Relaxed structures from a DFT study of C on O's site next to Ti on Ga's site in Ga2O3 (C2/m); on the Ga site with 6 O at a mean 2.00 Å and the O site with 3 Ga at a mean 1.87 Å

They can include metastable forms, forms that only their symmetry keeps from distorting, and reference structures, such as a clean host or a free molecule. Many lattices were held, and may come from another functional. Learned potentials proposed many of the starting structures, and made any amorphous part.

A supercell with the defect (1 C, 67 Ga, 101 O and 1 Ti atoms, net moment 1 μB), relaxed in HSE06:
170
Lattice="-3.3507 -4.5598 -11.2842 -1.3888 -12.1593 5.641 -10.8679 6.0797 -5.6454" pbc="T T T"
Ga -13.518 1.516 -15.272
O -13.054 -4.567 -13.498
O -13.069 -1.525 -13.496
O -13.07 1.515 -13.498
Ga -10.176 -3.054 -12.951
Ga -10.181 -0.026 -12.957
O -9.188 -4.57 -12.653
O -9.185 -1.539 -12.66
Ga -13.403 -6.083 -12.334
Ga -13.398 -3.047 -12.339
Ga -13.401 0 -12.335
O -11.514 -3.045 -11.653
O -11.517 -0.013 -11.656
O -11.516 -6.086 -11.646
O -5.388 -4.564 -11.648
O -13.578 -7.602 -10.925
O -7.441 -6.084 -10.922
O -13.574 -4.558 -10.935
O -7.441 -3.044 -10.919
O -13.573 -1.522 -10.93
Ga -11.696 -10.647 -10.242
Ga -11.713 -7.6 -10.21
Ga -5.547 -6.083 -10.234
Ga -11.69 -4.552 -10.24
Ga -5.55 -3.043 -10.238
Ga -11.682 -1.512 -10.247
Ga -11.688 1.529 -10.246
O -9.787 -7.599 -9.862
O -3.638 -6.084 -9.917
O -9.772 -4.551 -9.907
O -9.769 -1.517 -9.914
O -9.765 1.526 -9.928
Ga -8.792 -9.131 -9.656
Ga -8.792 -6.068 -9.656
Ga -8.779 -3.032 -9.62
Ga -8.787 0.005 -9.625
O -12.04 -12.172 -9.088
O -12.059 -9.149 -9.093
O -5.888 -7.602 -9.068
O -12.058 -6.049 -9.091
O -5.893 -4.563 -9.081
O -12.033 -3.024 -9.089
O -5.89 -1.522 -9.08
O -12.021 0.01 -9.087
O -12.025 3.048 -9.079
O -8.278 -9.125 -7.875
O -8.279 -6.072 -7.875
O -8.321 0.009 -7.854
O -8.314 -12.169 -7.848
O -8.315 -3.028 -7.847
Ga -5.437 -10.649 -7.308
Ga -11.581 -9.142 -7.3
Ga -5.394 -7.604 -7.298
Ga -11.583 -6.056 -7.298
Ga -5.44 -4.558 -7.306
Ga -11.573 -3.012 -7.314
Ga -5.439 -1.519 -7.304
Ga -11.569 0.015 -7.311
Ga -11.567 3.046 -7.308
O -4.447 -12.165 -7.019
O -10.572 -10.685 -7.036
O -4.438 -9.137 -7.02
O -4.442 -6.07 -7.016
O -10.574 -4.513 -7.036
O -4.455 -3.039 -7.012
O -10.577 -1.499 -7.022
O -10.577 1.529 -7.021
O -10.576 4.562 -7.028
C -10.545 -7.599 -6.934
Ti -8.637 -7.598 -6.774
Ga -8.664 -13.69 -6.69
Ga -8.679 -10.672 -6.671
Ga -8.682 -4.525 -6.671
Ga -2.545 -3.046 -6.691
Ga -8.667 -1.505 -6.692
Ga -8.666 1.529 -6.7
O -6.775 -13.685 -6.007
O -6.777 -10.647 -6.013
O -12.947 -9.161 -5.995
O -6.707 -7.601 -5.97
O -12.948 -6.035 -5.993
O -6.78 -4.554 -6.011
O -6.777 -1.516 -6.005
O -6.779 1.525 -6.01
O -8.829 -12.167 -5.275
O -8.79 -9.129 -5.278
O -8.792 -6.07 -5.277
O -2.715 -4.574 -5.278
O -8.831 -3.032 -5.275
O -2.713 -1.517 -5.276
O -8.831 0.002 -5.284
O -8.833 3.036 -5.293
Ga -6.934 -12.164 -4.595
Ga -6.916 -9.124 -4.58
Ga -13.084 -7.597 -4.61
Ga -6.92 -6.075 -4.579
Ga -6.938 -3.036 -4.596
Ga -6.945 0 -4.597
Ga -6.947 3.036 -4.602
O -5.029 -15.204 -4.272
O -5.026 -12.162 -4.273
O -5.015 -9.126 -4.263
O -11.153 -7.598 -4.324
O -5.021 -6.078 -4.255
O -11.156 -4.562 -4.287
O -5.03 -3.038 -4.263
O -11.159 -1.519 -4.276
O -5.036 0.002 -4.265
O -11.155 1.518 -4.275
Ga -4.044 -13.684 -3.976
Ga -4.031 -10.646 -3.979
Ga -10.161 -9.117 -4.007
Ga -4.034 -7.601 -3.98
Ga -10.163 -6.078 -4.007
Ga -4.039 -4.556 -3.977
Ga -10.178 -3.041 -3.982
Ga -4.046 -1.516 -3.979
Ga -10.168 -0.003 -3.985
Ga -10.165 3.037 -3.988
O -7.272 -10.645 -3.436
O -7.277 -7.599 -3.43
O -7.273 -4.552 -3.433
O -7.282 -1.521 -3.436
O -7.288 1.516 -3.44
O -3.597 -13.68 -2.201
O -3.594 -10.635 -2.203
O -9.716 -9.113 -2.227
O -3.585 -7.597 -2.204
O -9.715 -6.081 -2.228
O -3.582 -4.556 -2.203
O -9.713 -3.043 -2.211
O -3.585 -1.521 -2.206
O -3.583 1.515 -2.206
Ga -6.824 -10.636 -1.661
Ga -6.825 -7.594 -1.657
Ga -6.83 -4.556 -1.658
Ga -6.832 -1.525 -1.662
O -5.843 -12.158 -1.368
O -5.842 -9.114 -1.369
O -5.838 -6.073 -1.365
O -11.966 -4.561 -1.38
O -5.84 -3.039 -1.349
Ga -10.055 -7.597 -1.065
Ga -3.925 -6.08 -1.05
Ga -10.054 -4.564 -1.057
Ga -3.922 -3.039 -1.052
Ga -3.923 -0.002 -1.051
Ga -3.935 -12.154 -1.046
Ga -3.931 -9.117 -1.045
O -2.042 -9.103 -0.367
O -8.17 -7.597 -0.369
O -2.038 -6.072 -0.366
O -8.169 -4.56 -0.365
O -2.036 -3.038 -0.359
O -10.229 -6.088 0.342
O -4.11 -10.617 0.367
O -4.096 -7.59 0.365
O -4.091 -4.554 0.362
Ga -2.212 -10.641 1.043
Ga -2.203 -7.601 1.042
Ga -2.197 -4.56 1.05
O -6.428 -9.115 1.378
O -6.426 -6.086 1.379
Ga -5.44 -10.635 1.663
Ga -5.43 -7.603 1.665
O -2.545 -12.162 2.208
O -2.54 -9.121 2.203
O -2.542 -6.081 2.202
Ga -2.087 -12.159 3.978
Ga -2.086 -9.123 3.977
